Computed values

1. non-crystalline Hf23.1Si7.1La3.7O66: r2SCAN+rVV10 (remark: a learned potential made the glass) cv (harmonic, 500 K) 0.370 J g⁻¹ K⁻¹, cv (harmonic, 600 K) 0.384 J g⁻¹ K⁻¹